First-principles data

Q: What does r2SCAN give for the complex formed by a H interstitial and Hf-site Ta in orthorhombic hafnium oxide (HfO<sub>2</sub>) (space group Pca2<sub>1</sub>) (charge state -1, C1 symmetry)?
A: The bond length H-Ta (at the defect) is 1.811 Å and the net spin moment is 1 μB.